formula	system	method	remark	result
O vacancy in the vicinity of the a-SiO$_2$/a-La$_2$O$_3$ interface	a-La$_2$O$_3$ side, 0.5 Å from interface 1, local coordination 2 La + 1 Si, Fermi level at the valence band maximum of a-La$_2$O$_3$, O$_2$ molecule reference	HISS	one site in one model; a nearby site is lower; a lower state of another sort isn't counted; not converged with the cell's size; a lower structure may be missing; not checked against measurements	formation energy (q = +2) 1.59 eV
oxygen interstitial close to the amorphous Al$_2$O$_3$/amorphous InGaZnO$_4$ interface	amorphous Al$_2$O$_3$ layer, 5.0 Å away from interface 2, bonded to 1 oxygen when the charge is +2 and to 3 aluminum when it is -2, Fermi level at the top of the valence band of amorphous InGaZnO$_4$, with respect to O$_2$ molecules	HISS	one site in one model; not converged with the cell's size; its depth differs with its charge; not checked against measurements	formation energy (q = +2) -2.07 eV; formation energy (q = -1) 3.68 eV
Cl interstitial in amorphous InGaZnO$_4$	at a site where it rests at charge -1 as a chloride ion, with Cl bonded to Zn at 2.39 Å, Ga at 2.57 Å, In at 2.57 Å, Fermi level at the conduction band minimum, against ½Cl2	DD-PBE0	a learned potential made the glass; not checked against measurements; one site in one model	defect formation energy, q = -1 -0.22 eV
PF on Al/Ru-terminated RuAl(110)	-	RPBE//rev-vdW-DF2	the same calculation in rev-vdW-DF2 missed its lab check	formation energy w.r.t. HF(g) + PH$_3$(g) + H$_2$(g) -1.77 eV
chlorine interstitial close to the amorphous Al$_2$O$_3$/amorphous InGa$_3$Zn$_2$O$_8$ interface	1.3 Å into the amorphous InGa3Zn2O8 from interface 2, bonded to 1 Ga + 1 In + 1 Zn at charge +1, bonded to 1 Ga + 1 Zn at charge -1, Fermi level at the VBM of amorphous InGa3Zn2O8, against Cl2 molecules	DFT-r2SCAN	one site in one model; includes a wider rearrangement of the stack; the defect moves or rebonds away from this site; not checked against measurements	formation energy (q = 0) 1.05 eV; formation energy (q = -1) 1.39 eV
Zr(CH3O)(MeCp)2 adsorbed on Si-terminated ZrSi2(021) (axes c < a < b)	-	rev-vdW-DF2	this method missed its lab check	formation energy w.r.t. Zr(s) + CH$_4$(g) + H$_2$O(g) + H$_2$(g) 8.96 eV
near-interface Si vacancy, HfO$_2$/SiO$_2$ on (110) Si	0.8 Å into the Si from interface 1, the upper (110) face of Si against SiO2, at a site bonded to 1 O + 3 Si, Fermi level at the VBM of Si, against Si	DFT-HSE06	one site in one model; includes a wider rearrangement of the stack; the carrier is trapped on other atoms nearby; not checked against measurements	formation energy (q = -1) 3.22 eV
Cu(CH3N(CH3)CH2C(CH3)O)(dmap) adsorbed on Al/Cu-terminated θ-CuAl2(101)	dmap: 1-dimethylamino-2-propoxide	RPBE//rev-vdW-DF2	the same calculation in rev-vdW-DF2 missed its lab check; a bond is so stretched that an adsorbate may be little more than its pieces	ΔE$_f$ (vs. Cu(s), CH$_4$(g), H$_2$O(g), NH$_3$(g), H$_2$(g)) 12.11 eV
SiH$_3$SiH$_2$SiH$_2$* on Si-terminated CoSi$_2$(111) precovered by PF$_3$* at 1.8 nm⁻²	in-plane cell area 1.12 nm²	r²SCAN+rVV10//rev-vdW-DF2	the same calculation in rev-vdW-DF2 missed its lab check on clean surfaces	E$_{form}$ using SiH$_4$ gas and H$_2$ gas as references -1.17 eV
O vacancy in the vicinity of the a-Al$_2$O$_3$/a-HfO$_2$ interface	a-HfO$_2$ side, 0.9 Å from interface 1, local coordination 1 Al + 2 Hf, Fermi level at the valence band maximum of a-HfO$_2$, O$_2$ molecule reference	DFT-HSE06	one site in one model; the defect moves or rebonds away from this site; not converged with the cell's size; a lower structure may be missing; not checked against measurements	formation energy (q = +2) -1.74 eV
H_i in the interfacial region of Si$_3$N$_4$ on Si(001)	interface 2, depth 1.5 Å (a-Si$_3$N$_4$), coordinated by 1 N at charge +1 and by 1 Si at charge -1, E$_F$ = Si VBM, H$_2$ reference molecules	DFT-r2SCAN	one site in one model; its depth differs with its charge; not checked against measurements	formation energy (q = -1) 1.22 eV
HCO adsorbed on Ru(0001) precovered with 3.1 Me-amd per nm²	1.59 nm² cell, Me-amd: N,N'-dimethylacetamidinate	rev-vdW-DF2	this method missed its lab check on clean surfaces; an adsorbed state may be short-lived	formation energy w.r.t. CH$_4$(g) + H$_2$O(g) + H$_2$(g) 1.37 eV
NH$_2$NH on Rh(111) precovered with C5HF6O2 (hfac) at 1.3 per nm²	1.57 nm² cell, hfac: hexafluoroacetylacetonate	rev-vdW-DF2	this method missed its lab check on clean surfaces	E$_{form}$ using NH$_3$ gas and H$_2$ gas as references 0.12 eV
copper interstitial close to the amorphous Al$_2$O$_3$/amorphous InGaZn$_4$O$_7$ interface	1.8 Å into the amorphous Al2O3 from interface 1, bonded to 4 O at charge +3, bonded to 4 O at charge +1, Fermi level at the VBM of amorphous InGaZn4O7, against fcc Cu	DFT-r2SCAN	one site in one model; not checked against measurements	formation energy (q = +1) -0.11 eV
SiH$_3$ on Ru/Si-terminated RuSi(110) (CsCl type) with 12.3 O/nm² precoverage	in-plane cell area 0.97 nm²	optB88-vdW//rev-vdW-DF2	the same calculation in rev-vdW-DF2 missed its lab check on clean surfaces; the surface itself rearranges; the layer rearranges into a lower form than its reference; the search may have missed a lower arrangement of the layer; may include a further rebuilding of the surface	E$_{form}$ using SiH$_4$ gas and H$_2$ gas as references -0.15 eV; change in adsorption energy relative to the clean surface (positive = weaker binding) 1.05 eV
Ti(CH3)2Cp adsorbed on Si/Ti-terminated Ti5Si3(0001)	-	optB88-vdW//rev-vdW-DF2	the same calculation in rev-vdW-DF2 missed its lab check; the program warned about an electronic state	formation energy relative to Ti(s), CH$_4$(g) and H$_2$(g) 3.46 eV